Computed values

CaYCu2 (Amm2) / r2SCAN / states at the Fermi level per eV per atom of its element (Ca 3d): 0.42 / states at the Fermi level per eV per atom of its element (Y 4d): 1.10 / states at the Fermi level per eV per atom of its element (Cu 3d): 0.063
orthorhombic ScAgZnSn (Pmmm) / r2SCAN / states at the Fermi level per eV per atom of its element (Sc 3d): 1.04 / states at the Fermi level per eV per atom of its element (Ag 4d): 0.094 / states at the Fermi level per eV per atom of its element (Zn 3d): 0.008 / states at the Fermi level per eV per atom of its element (Sn 5s): 0.019 / states at the Fermi level per eV per atom of its element (Sn 5p): 0.30
tetragonal Sr2Pt4SnGe3 (P-4m2) / r2SCAN / states at the Fermi level per eV per atom of its element (Sr 4d): 0.37 / states at the Fermi level per eV per atom of its element (Pt 5d): 0.30 / states at the Fermi level per eV per atom of its element (Sn 5s): 0.053 / states at the Fermi level per eV per atom of its element (Sn 5p): 0.36 / states at the Fermi level per eV per atom of its element (Ge 4s): 0.049 / states at the Fermi level per eV per atom of its element (Ge 4p): 0.42
tetragonal Mg4PdZn3 (P4/mmm) / r2SCAN / states at the Fermi level per eV per atom of its element (Pd 4d): 0.13 / states at the Fermi level per eV per atom of its element (Zn 3d): 0.004
orthorhombic La4GaCBi (Cmcm) / r2SCAN / states at the Fermi level per eV per atom of its element (Bi 6p): 0.037
orthorhombic IrGa2Al (Cmcm) / r2SCAN / states at the Fermi level per eV per atom of its element (Ir 5d): 0.32 / states at the Fermi level per eV per atom of its element (Ga 4s): 0.036 / states at the Fermi level per eV per atom of its element (Ga 4p): 0.28 / states at the Fermi level per eV per atom of its element (Al 3p): 0.17
tetragonal Sc4FeCo (P4/mmm) / r2SCAN / states at the Fermi level per eV per atom of its element (Sc 3d): 0.53 / states at the Fermi level per eV per atom of its element (Fe 3d): 1.20 / states at the Fermi level per eV per atom of its element (Co 3d): 0.11
tetragonal YMgRh4In2 (P4/mmm) / r2SCAN / states at the Fermi level per eV per atom of its element (Y 4d): 0.19 / states at the Fermi level per eV per atom of its element (Rh 4d): 0.24 / states at the Fermi level per eV per atom of its element (In 5s): 0.034 / states at the Fermi level per eV per atom of its element (In 5p): 0.20
rhombohedral Mn2Se3 (R-3m) / r²SCAN+rVV10 / states at the Fermi level per eV per atom of its element (Mn 3d): 0.13 / states at the Fermi level per eV per atom of its element (Se 4p): 0.27
Hf2Ni3Cu2 (C2/m) / r2SCAN / states at the Fermi level per eV per atom of its element (Hf 5d): 0.95 / states at the Fermi level per eV per atom of its element (Ni 3d): 0.60 / states at the Fermi level per eV per atom of its element (Cu 3d): 0.16
monoclinic Sr2Ru2As2N (C2/m) / r2SCAN / states at the Fermi level per eV per atom of its element (Sr 4d): 0.23 / states at the Fermi level per eV per atom of its element (Ru 4d): 0.86 / states at the Fermi level per eV per atom of its element (As 4s): 0.019 / states at the Fermi level per eV per atom of its element (As 4p): 0.24 / states at the Fermi level per eV per atom of its element (N 2p): 0.31
trigonal SrLaPd2As2 (P-3m1) / r2SCAN / states at the Fermi level per eV per atom of its element (Sr 4d): 0.11 / states at the Fermi level per eV per atom of its element (La 5d): 0.21 / states at the Fermi level per eV per atom of its element (La 4f): 0.043 / states at the Fermi level per eV per atom of its element (Pd 4d): 0.21 / states at the Fermi level per eV per atom of its element (As 4s): 0.011 / states at the Fermi level per eV per atom of its element (As 4p): 0.28
tetragonal BaPdSn2Si (I4mm) / r2SCAN / states at the Fermi level per eV per atom of its element (Ba 5d): 0.23 / states at the Fermi level per eV per atom of its element (Pd 4d): 0.16 / states at the Fermi level per eV per atom of its element (Sn 5s): 0.051 / states at the Fermi level per eV per atom of its element (Sn 5p): 0.31 / states at the Fermi level per eV per atom of its element (Si 3p): 0.35
trigonal SrScPt2Zn2 (P-3m1) / r2SCAN / states at the Fermi level per eV per atom of its element (Sr 4d): 0.67 / states at the Fermi level per eV per atom of its element (Sc 3d): 1.37 / states at the Fermi level per eV per atom of its element (Pt 5d): 0.18 / states at the Fermi level per eV per atom of its element (Zn 3d): 0.008
orthorhombic Sr2In3 (Cmce) / r2SCAN / states at the Fermi level per eV per atom of its element (Sr 4d): 0.48 / states at the Fermi level per eV per atom of its element (In 5s): 0.046 / states at the Fermi level per eV per atom of its element (In 5p): 0.42
CaPt4Si2 (P42/mnm) / r2SCAN / states at the Fermi level per eV per atom of its element (Ca 3d): 0.27 / states at the Fermi level per eV per atom of its element (Pt 5d): 0.34 / states at the Fermi level per eV per atom of its element (Si 3p): 0.43
orthorhombic Ba2ZnSn3 (Fmmm) / r2SCAN / states at the Fermi level per eV per atom of its element (Ba 5d): 0.63 / states at the Fermi level per eV per atom of its element (Zn 3d): 0.010 / states at the Fermi level per eV per atom of its element (Sn 5s): 0.054 / states at the Fermi level per eV per atom of its element (Sn 5p): 0.35
cubic La4ZnSi (F-43m) / r2SCAN / states at the Fermi level per eV per atom of its element (La 5d): 0.90 / states at the Fermi level per eV per atom of its element (La 4f): 0.082 / states at the Fermi level per eV per atom of its element (Zn 3d): 0.010 / states at the Fermi level per eV per atom of its element (Si 3p): 0.25
rhombohedral CaCu3Se3 (R-3) / r2SCAN / states at the Fermi level per eV per atom of its element (Ca 3d): 0.14 / states at the Fermi level per eV per atom of its element (Cu 3d): 0.57 / states at the Fermi level per eV per atom of its element (Se 4p): 0.68
monoclinic Ca2AgSn3 (Cm) / r2SCAN / states at the Fermi level per eV per atom of its element (Ca 3d): 0.33 / states at the Fermi level per eV per atom of its element (Ag 4d): 0.045 / states at the Fermi level per eV per atom of its element (Sn 5s): 0.077 / states at the Fermi level per eV per atom of its element (Sn 5p): 0.38
CaRhAl (Pbcm) / r2SCAN / states at the Fermi level per eV per atom of its element (Ca 3d): 0.31 / states at the Fermi level per eV per atom of its element (Rh 4d): 0.44 / states at the Fermi level per eV per atom of its element (Al 3p): 0.55
tetragonal YCu4Al8 (I4/mmm) / r2SCAN / states at the Fermi level per eV per atom of its element (Y 4d): 0.58 / states at the Fermi level per eV per atom of its element (Cu 3d): 0.067 / states at the Fermi level per eV per atom of its element (Al 3p): 0.18
hexagonal Ti6SiAs2 (P-62m) / r2SCAN / states at the Fermi level per eV per atom of its element (Ti 3d): 0.43 / states at the Fermi level per eV per atom of its element (Si 3p): 0.031 / states at the Fermi level per eV per atom of its element (As 4s): 0.002 / states at the Fermi level per eV per atom of its element (As 4p): 0.032
orthorhombic Ba2AuGeSi2 (Fmmm) / r2SCAN / states at the Fermi level per eV per atom of its element (Ba 5d): 0.21 / states at the Fermi level per eV per atom of its element (Au 5d): 0.022 / states at the Fermi level per eV per atom of its element (Ge 4s): 0.009 / states at the Fermi level per eV per atom of its element (Ge 4p): 0.094 / states at the Fermi level per eV per atom of its element (Si 3p): 0.13